Compound & Space group & Method & Heat of formation [eV/atom] \\
\hline
BeCd2HgTe4 & Pm & PET-OMAD-S (machine-learned potential) & -0.3 \\